RuPt2AgRh4 (#166) / MACE-MPA-0 (machine-learned potential) / elastic constant C11: 238.2 GPa / elastic constant C12: 178.4 GPa / elastic constant C13: 100.0 GPa / elastic constant C33: 245.3 GPa / elastic constant C44: -59.51 GPa
BaSrPt2O6 (#156) / SevenNet-l3i5 (machine-learned potential) / elastic constant C11: 94.45 GPa / elastic constant C12: 33.61 GPa / elastic constant C13: 39.22 GPa / elastic constant C33: 203.2 GPa / elastic constant C44: -2.13 GPa
AuPd2AgSn2 (#156) / PET-OMat-S (machine-learned potential) / elastic constant C11: 129.9 GPa / elastic constant C12: 99.29 GPa / elastic constant C13: 78.73 GPa / elastic constant C33: 131.0 GPa / elastic constant C44: 12.21 GPa
Sc2GeS4 (#227) / SevenNet-0 (machine-learned potential) / elastic constant C11: 44.59 GPa / elastic constant C12: 53.09 GPa / elastic constant C44: -6.26 GPa
Ru2CoSi (F-43m), on the lattice of Fe2CoSi / MACE-MPA-0 (machine-learned potential) / elastic constant C11: 391.8 GPa / elastic constant C12: 499.2 GPa / elastic constant C44: 136.9 GPa
MoTlF6 (#148) / PET-OMat-S (machine-learned potential) / elastic constant C11: 5.78 GPa / elastic constant C12: 6.65 GPa / elastic constant C13: 2.84 GPa / elastic constant C33: 5.35 GPa / elastic constant C44: -8.71 GPa
MoCo2Al (Fm-3m) / SevenNet-l3i5 (machine-learned potential) / elastic constant C11: 176.6 GPa / elastic constant C12: 215.9 GPa / elastic constant C44: 75.87 GPa
HfTaV2Ge2 (#99) / PET-OMAD-S (machine-learned potential) / elastic constant C11: 200.2 GPa / elastic constant C12: 201.4 GPa / elastic constant C13: 101.9 GPa / elastic constant C33: 329.6 GPa / elastic constant C44: 83.58 GPa
ordered Sc0.25Al0.75N (#160), using the GaAl3N4 cell parameters / r2SCAN / elastic constant C11: 387.0 GPa / elastic constant C12: 179.1 GPa / elastic constant C13: 140.0 GPa / elastic constant C33: 487.6 GPa / elastic constant C44: -9.35 GPa
Ni3Pd6Sn2Bi (#156) / SevenNet-l3i5 (machine-learned potential) / elastic constant C11: 193.2 GPa / elastic constant C12: 147.1 GPa / elastic constant C13: 108.3 GPa / elastic constant C33: 200.6 GPa / elastic constant C44: -4.08 GPa
LaFe2Zn2C (P4/mmm) / r2SCAN (remark: doubtful: the cell is unstable against strain in DFT) / elastic constant C11: 120.4 GPa / elastic constant C12: 184.1 GPa / elastic constant C13: 66.92 GPa / elastic constant C33: 174.3 GPa / elastic constant C44: 75.45 GPa
Mo5WRu4 (P4/mmm) / PET-OMat-S (machine-learned potential) (remark: doubtful: the cell is unstable against strain in DFT) / elastic constant C11: 204.3 GPa / elastic constant C12: 361.5 GPa / elastic constant C13: 206.4 GPa / elastic constant C33: 368.7 GPa / elastic constant C44: 93.97 GPa
ZrMo2Se8 (#164) / rVV10 (remark: doubtful: the cell is unstable against strain in DFT) / elastic constant C11: 14.30 GPa / elastic constant C12: 93.36 GPa / elastic constant C13: 19.05 GPa / elastic constant C33: 23.72 GPa / elastic constant C44: -27.69 GPa
Mn3Ir (#221) / r2SCAN (remark: doubtful: the cell is unstable against strain in DFT) / elastic constant C11: 57.47 GPa / elastic constant C12: 109.1 GPa / elastic constant C44: 89.19 GPa
Y3B (#166) / PET-OMat-S (machine-learned potential) / elastic constant C11: 35.52 GPa / elastic constant C12: 37.58 GPa / elastic constant C13: 21.22 GPa / elastic constant C33: 73.86 GPa / elastic constant C44: 12.24 GPa
CdSn3Se2Te2 (#160) / SevenNet-0 (machine-learned potential) / elastic constant C11: 46.71 GPa / elastic constant C12: 37.14 GPa / elastic constant C13: 24.38 GPa / elastic constant C33: 37.43 GPa / elastic constant C44: 7.04 GPa
BiGa2FeO6 (#146), using the BiIn2FeO6 cell parameters / r2SCAN / elastic constant C11: 72.05 GPa / elastic constant C12: 64.92 GPa / elastic constant C13: -24.36 GPa / elastic constant C33: -222.3 GPa / elastic constant C44: -2.24 GPa / largest spin moment on one atom: 3.945 μB
LaNi2S4 (#88) / PBEsol / elastic constant C11: 82.77 GPa / elastic constant C12: 55.63 GPa / elastic constant C13: 83.32 GPa / elastic constant C33: 219.4 GPa / elastic constant C44: 20.40 GPa / largest spin moment on one atom: 0.273 μB
LiInO2 (#166) / LDA (remark: doubtful: the cell is unstable against strain in DFT) / elastic constant C11: 186.5 GPa / elastic constant C12: 70.24 GPa / elastic constant C13: 58.37 GPa / elastic constant C33: 267.8 GPa / elastic constant C44: -15.79 GPa
Mn5Fe2Pt7 (P4/mmm) / PET-OMat-S (machine-learned potential) (remark: not the ground state) / elastic constant C11: 138.3 GPa / elastic constant C12: 200.1 GPa / elastic constant C13: 117.0 GPa / elastic constant C33: 213.9 GPa / elastic constant C44: 82.74 GPa
CaCu (#194), using the SrCu cell parameters / SevenNet-l3i5 (machine-learned potential) / elastic constant C11: 42.53 GPa / elastic constant C12: 19.30 GPa / elastic constant C13: -1.12 GPa / elastic constant C33: -1.41 GPa / elastic constant C44: 0.77 GPa
CoNi2Si2 (I4/mmm) / SevenNet-0 (machine-learned potential) / elastic constant C11: 73.27 GPa / elastic constant C12: 225.1 GPa / elastic constant C13: 185.4 GPa / elastic constant C33: 308.4 GPa / elastic constant C44: -29.27 GPa
ScV2 (#191) / SevenNet-l3i5 (machine-learned potential) / elastic constant C11: -166.0 GPa / elastic constant C12: 455.9 GPa / elastic constant C13: 78.76 GPa / elastic constant C33: 175.3 GPa / elastic constant C44: 30.25 GPa
CuAl2 (#139) / HSE06 (remark: doubtful: differences from other cells or methods may come from unequal k-meshes, smearings or other settings) / elastic constant C11: 140.4 GPa / elastic constant C12: 93.14 GPa / elastic constant C13: 68.13 GPa / elastic constant C33: 156.3 GPa / elastic constant C44: 5.07 GPa